When Ga₆PSb₅ (space group C2, no. 5) is calculated with DFT-PBEsol, the formation energy from the elements is -0.15 eV per atom.

We ran DFT-r2SCAN on BaCaLa (space group P4/nmm) and found that its formation energy from the elements is 0.05 eV per atom.

When ZrRuAl (space group Cmcm, no. 63) is calculated with DFT-r2SCAN, the formation energy from the elements is -0.69 eV per atom.

When Y₆PdCu₅ (space group Cmmm, no. 65) is calculated with DFT-PBEsol, the formation energy from the elements is -0.33 eV per atom.

When NbVMo₂Pt₈ (space group Fmmm, no. 69) is calculated with DFT-r2SCAN, the formation energy from the elements is -0.54 eV per atom.

When UWC₂ (space group Pnma, no. 62) is calculated with r2SCAN+D3(BJ), the formation energy from the elements is -0.40 eV per atom.

We ran PBEsol+D3(BJ) on Mg₂Zn₃S₄Se (space group I-4m2, no. 119) (remark: doubtful: it includes the strain energy of another functional's geometry) and found that its formation energy from the elements is -1.02 eV per atom.

When CsRb₃Cd₂Pb₂ (space group Pm, no. 6) is calculated with DFT (LDA) (remark: doubtful: it includes the strain energy of another functional's geometry), the formation energy from the elements is -0.18 eV per atom.

We ran SevenNet-l3i5+D3(BJ) (machine-learned potential) on IrBiS (space group Pca2₁, no. 29) and found that its formation energy from the elements is -0.38 eV per atom.

We ran DFT-PBEsol on SrSn2As2 (space group R-3m) and found that its formation energy from the elements is -0.57 eV per atom.

We ran r2SCAN+D3(BJ) on W3ReSe7Te (space group Pm) and found that its formation energy from the elements is -0.42 eV per atom.

When BaCu₂Te₂ (space group Pnma, no. 62) is calculated with MACE-MPA-0 (machine-learned potential), the formation energy from the elements is -0.75 eV per atom.

We ran DFT (LDA) on BaIrPtS₂O₄ (space group C2, no. 5) (remark: doubtful: it includes the strain energy of another functional's geometry) and found that its formation energy from the elements is -1.25 eV per atom.

We ran DFT-PBEsol on ScAu₂Zn₂Ga (space group P-3m1, no. 164) and found that its formation energy from the elements is -0.44 eV per atom.

When Ca₆O₅F (space group C2/m, no. 12) is calculated with SevenNet-0 (machine-learned potential), the formation energy from the elements is -2.87 eV per atom.

When Cs₂MgSn (space group Cmcm, no. 63) is calculated with SCAN (remark: doubtful: it includes the strain energy of another functional's geometry), the formation energy from the elements is -0.23 eV per atom.